Calculated properties

Task: estimate the r2SCAN meta-GGA result for Ni2In3Bi (space group Fmm2).
Answer: volume 19.2 Å³/atom

Task: estimate the r2SCAN+rVV10 result for Zr2AgIn(110) surface (space group P4/mmm, tetragonal) (slab thickness = 4.4 Å).
Answer: work function 3.96 eV

Task: estimate the MS-B86bl result for a neutral Sb vacancy (8-fold site) in Zr3Pt4Sb4 (space group I-42m) (33-atom cell) (remark: doubtful: the moment doesn't fit the electron count, so bands are partly filled on this k-mesh).
Answer: net spin moment of the cell 0.629 μB and largest spin moment on one atom 0.066 μB

Q: What does HSE06 hybrid DFT give for the (100) surface of Pu2Rh2In (space group P4/mbm) (11.1 Å film) (remark: doubtful: it includes the strain energy of another functional's geometry)?
A: The surface energy is 1.14 J/m2.

Task: estimate the MACE-MPA-0 (machine-learned potential) result for InAl5P2BiAs3 (space group P1, triclinic).
Answer: energy of mixing from InAl5P2Bi4 and InAl5P2As4 in the Cm structure 24.32 meV/atom

Task: estimate the DFT (PBEsol) result for MgAgCl3(10-10) surface (space group P-31m, trigonal) (slab thickness = 17.0 Å).
Answer: calculated smallest direct gap 3.031 eV

Q: What does HSE06 hybrid DFT give for the (0001) surface of Ag2ZrCl6 (space group R-3) (5.8 Å film)?
A: The calculated smallest direct gap is 3.932 eV.

Q: What does r2SCAN meta-GGA give for ordered MgSn0.25Ge0.75N2 (space group P1, triclinic)?
A: The mean electron effective mass is 0.24 m_e.

Task: estimate the DFT (PBEsol) result for zinc replacing indium in AgInTe2 (space group Pna2_1, orthorhombic) (substitution level 1/8).
Answer: substitution energy 0.30 eV

Q: What does PBEsol+D3(BJ) give for RbBaBr3(100) surface (space group Pmmn, orthorhombic) (slab thickness = 9.8 Å)?
A: The electron affinity is 1.47 eV.

Q: What does HSE06 hybrid DFT give for a neutral tin vacancy (4-fold site) in La2Ir4Sn3Sb (space group P-4m2, tetragonal) (30-site supercell, all Δμ = 0 relative to the elemental phases) (remark: doubtful: it includes the strain energy of another functional's geometry)?
A: The formation energy is 2.51 eV.

Task: estimate the HSE06 hybrid DFT result for PdTeI(001) surface (space group P4_2/mmc, tetragonal) (slab thickness = 8.4 Å).
Answer: density of states within about 0.2 eV of the Fermi level 0.371 states/eV per atom